DFT results

an O vacancy near the interface of monoclinic HfO2(001) on amorphous SiO2, 1.5 Å into the monoclinic HfO2 from interface 1 by TASK (remark: one site in one model; shallow levels aren't counted) -> stable charge state with the Fermi level at the VBM of monoclinic HfO2 2 e, stable charge with the Fermi level at the CBM of monoclinic HfO2 -1 e